crystal, space group, case, method, remark, result
La2Rh2PdSn3, Amm2, -, DFT-r2SCAN, -, volume per atom 23.6 Å³ per atom
VSn, P6/mmm, -2% biaxial strain in the (10-10) plane, DFT-r2SCAN, -, unit-cell parameter c 4.530 Å; mass per unit volume 7.334 g/cc; mean distance to the closest neighbouring atom 2.694 Å; shortest V–neighbor distance in the first coordination shell 2.665 Å; longest V–neighbour distance in the first coordination sphere 2.756 Å; ε_⊥ (normal to the (10-10) plane) 1.303 %
CsAlTe2, Immm, under an applied pressure of 8 GPa, WC, -, "calculated direct gap E_g,dir 1.564 eV"
Au5Zn3, P4/mmm, -, MACE-MPA-0 (machine-learned potential), -, Voigt–Reuss–Hill shear modulus 14.19 GPa; E_VRH 40.99 GPa; stiffness matrix element C11 121.2 GPa; stiffness matrix element C12 120.5 GPa; stiffness matrix element C13 121.9 GPa; stiffness matrix element C33 151.6 GPa
sodium lanthanum oxide (NaLaO2), I41/amd, -, DFT-PBEsol, -, calculated energy gap 3.10 eV
Ru3NiAl4, Cmmm, +0.8% uniaxial strain parallel to [001], mBEEF, -, calculated energy gap 0.00 eV
SrZrTeO6, P312, under an applied pressure of 6 GPa, HLE17, -, electron band mass 0.80 m₀
CsAg2TlSe2, P-3m1, -, PET-OMat-S (machine-learned potential), -, lowest optical phonon frequency at Γ (imaginary shown as negative) 35.52 cm-1
Mg2SnSiN4, I-42m, -, DFT-HSE06, -, calculated energy gap 2.75 eV
RuCuCo, P3m1, -, PET-OMat-S (machine-learned potential), without LO-TO splitting, highest phonon wavenumber at q = 0 (without LO–TO splitting) 272 cm-1
ScNb2O6, P21/c, -, DFT-HSE06, -, average DOS within approximately ±0.4 eV of the Fermi level 0.249 states/eV per atom
Nb5Se4, I4/m, -, DFT-HSE06, -, E_f -0.85 eV atom⁻¹
HfTiNbSn, P4mm, +1.6% biaxial strain in the (001) plane, DFT-PBEsol, -, volume per atom 19.2 Å³ per atom
AgGa6Sn, Amm2, -, BEEF-vdW, -, average DOS within approximately ±0.4 eV of the Fermi level 0.376 states/eV per atom
C10H4O2Se4, P-1, in the unit cell of C10H4O2S4, r2SCAN+D3(BJ), -, electron band mass 1.82 m₀
Cu5AuSn2, Amm2, -, LDA+SOC, -, calculated energy gap 0.00 eV
Sr2CoSbO6, I4/m, -, r2SCAN-L, not the ground state, E_f -2.13 eV atom⁻¹
Mg2Pt3Si, R-3m, -, PET-OMat-S (machine-learned potential), -, lowest optical phonon frequency at Γ (imaginary shown as negative) -25.94 cm-1
Mn2Co4AlGe, R-3m, -, DFT-PBEsol, -, aggregate shear-wave velocity V_S 3.643 km/s; Debye temperature from elastic constants 540.5 K
Ti2Au2AlIn, P-4m2, -, DFT (LDA), -, volume per atom 18.8 Å³ per atom
MgHg2Zn3Te6, Pmm2, under an applied pressure of 2 GPa, optB88-vdW, -, calculated energy gap 0.52 eV
ordered Mg0.2Hg0.8S, P63mc, -, DFT-r2SCAN, -, calculated energy gap 0.28 eV
CeCoSb2, P4/nmm, "+1.6% biaxial strain in the (110) plane, other dimensions held", DFT-PBEsol, -, mean distance to the closest neighbouring atom 2.817 Å; shortest Co–neighbor distance in the first coordination shell 2.557 Å; longest Co–neighbour distance in the first coordination sphere 2.557 Å
YSc2Pd3, P4/mmm, under an applied pressure of 2.5 GPa, DFT-PBEsol, -, volume per atom 18.1 Å³ per atom